DFT results

Calculations on Sr2Ge [Fm-3m] with DFT-r2SCAN yield a one-dimensional r.m.s. amplitude of vibration of strontium atoms at 0 K of 0.048 angstrom and a one-dimensional r.m.s. amplitude of vibration of germanium atoms at 0 K of 0.047 angstrom.
Calculations on BaTiO$_{3}$ [P2$_{1}$/m] with DFT-r2SCAN yield a one-dimensional r.m.s. amplitude of vibration of barium atoms at 0 K of 0.039 angstrom, a one-dimensional r.m.s. amplitude of vibration of titanium atoms at 0 K of 0.041 angstrom and a one-dimensional r.m.s. amplitude of vibration of oxygen atoms at 0 K of 0.066 angstrom.
With DFT-r2SCAN, we obtain for Ba$_{3}$AlO$_{4}$ [Pnma] a one-dimensional r.m.s. amplitude of vibration of barium atoms at 0 K of 0.038 angstrom, a one-dimensional r.m.s. amplitude of vibration of aluminum atoms at 0 K of 0.044 angstrom and a one-dimensional r.m.s. amplitude of vibration of oxygen atoms at 0 K of 0.066 angstrom.
Calculations on ScCo$_{2}$Sn [Fm$\bar{3}$m] with DFT-r2SCAN yield a one-dimensional r.m.s. amplitude of vibration of scandium atoms at 0 K of 0.041 angstrom, a one-dimensional r.m.s. amplitude of vibration of cobalt atoms at 0 K of 0.041 angstrom and a one-dimensional r.m.s. amplitude of vibration of tin atoms at 0 K of 0.033 angstrom.
Calculations on SmRuSi [P4/nmm] with DFT-r2SCAN yield a one-dimensional r.m.s. amplitude of vibration of samarium atoms at 0 K of 0.036 angstrom, a one-dimensional r.m.s. amplitude of vibration of ruthenium atoms at 0 K of 0.035 angstrom and a one-dimensional r.m.s. amplitude of vibration of silicon atoms at 0 K of 0.048 angstrom.
With r2SCAN+rVV10, we obtain for SnTeSe$_{4}$ [C2/m] a one-dimensional r.m.s. amplitude of vibration of tin atoms at 0 K of 0.041 angstrom, a one-dimensional r.m.s. amplitude of vibration of tellurium atoms at 0 K of 0.041 angstrom and a one-dimensional r.m.s. amplitude of vibration of selenium atoms at 0 K of 0.046 angstrom.
Calculations on Sr$_{2}$Cr$_{3}$O$_{8}$ [P$\bar{1}$] with r2SCAN+U yield a one-dimensional r.m.s. amplitude of vibration of strontium atoms at 0 K of 0.039 angstrom, a one-dimensional r.m.s. amplitude of vibration of chromium atoms at 0 K of 0.037 angstrom and a one-dimensional r.m.s. amplitude of vibration of oxygen atoms at 0 K of 0.055 angstrom.
With DFT-r2SCAN, we obtain for Ti$_{3}$NiAl$_{2}$N [Fd$\bar{3}$m] a one-dimensional r.m.s. amplitude of vibration of titanium atoms at 0 K of 0.040 angstrom, a one-dimensional r.m.s. amplitude of vibration of nickel atoms at 0 K of 0.040 angstrom, a one-dimensional r.m.s. amplitude of vibration of aluminum atoms at 0 K of 0.045 angstrom and a one-dimensional r.m.s. amplitude of vibration of nitrogen atoms at 0 K of 0.051 angstrom.